{"formula": "O interstitial near the o-Hf₀.₅Zr₀.₅O₂(100)/a-SiO₂ interface", "case": "4.8 Å into the amorphous SiO2 from interface 1, bonded to 2 Si at charge 0, bonded to 2 Si at charge -2", "xc": "HISS", "remark": "one site in one model; a metastable level in HSE06; the defect moves or rebonds away from this site; its depth differs with its charge; the same calculation in HSE06 missed its lab check", "trap level Et(0/-1) referenced to EV of orthorhombic Hf₀.₅Zr₀.₅O₂ [eV]": 4.09, "trap level Et(-1/-2) referenced to EV of orthorhombic Hf₀.₅Zr₀.₅O₂ [eV]": 3.73}